DFT results

[ωB97M-V/SMD//B3LYP-D4] second transition state of the H₃PO₄ wet etch step cutting the Hf-N bond of HfF₃-NH₂, a cluster standing in for the oxidised surface of hafnium nitride, 3 further explicit waters, etchant at 1 mol/L, a path on which the metal first binds the new group; at this point: Hf-N breaks: Hf(central)–N(leaving) Wiberg index = 0.12, intrinsic atomic orbital partial charge on the central hafnium atom = 1.86 e, intrinsic atomic orbital (IAO) charge of the departing nitrogen = -0.84 e